Computed values

r2SCAN+rVV10 gives Ag2Be2SnS5 [P21] an energy of formation of -0.65 eV/atom. r2SCAN+rVV10 gives BiSb2Se5 [P21/m] a density of 6.17 g/cm³, an energy above competing phases of 32 meV/atom and a cohesive energy of 2.99 eV/atom.